Relaxed structures from a DFT study of the gas-phase ligand exchange InF3 + Ga(CH3)3 → In(CH3)F2 + Ga(CH3)2F

They can include metastable forms and fragments. Learned potentials proposed many of the starting structures.

The products' complex (3 C, 3 F, 1 Ga, 9 H and 1 In atoms, singlet), relaxed in ωB97X-D3(BJ):
17
pbc="F F F"
In -1.438 0.152 -1.18
F -1.017 1.7 -2.279
F 0.489 -0.689 -1.008
F -0.736 0.838 0.687
Ga 1.148 0.286 0.568
C 2.086 1.833 -0.151
H 1.491 2.266 -0.97
H 2.232 2.605 0.621
H 3.074 1.553 -0.546
C -3.051 -1.2 -1.12
H -2.66 -2.216 -0.971
H -3.709 -0.94 -0.279
H -3.624 -1.16 -2.056
C 1.394 -1.055 1.961
H 2.337 -1.606 1.823
H 0.566 -1.779 1.942
H 1.419 -0.587 2.958

The reactants' complex (3 C, 3 F, 1 Ga, 9 H and 1 In atoms, singlet), relaxed in ωB97X-D3(BJ):
17
pbc="F F F"
In 2.354 0.882 -2.145
F 2.952 2.53 -1.304
F 1.195 1.022 -3.702
F 3.499 -0.683 -1.993
Ga -0.843 -0.313 0.769
C -1.65 1.145 1.791
H -0.901 1.582 2.472
H -2.513 0.818 2.389
H -1.975 1.953 1.115
C -1.251 -2.225 0.793
H -2.177 -2.453 1.34
H -1.338 -2.619 -0.232
H -0.424 -2.771 1.276
C 0.627 0.23 -0.503
H 1.337 -0.614 -0.499
H 0.078 0.338 -1.456
H 1.028 1.179 -0.111
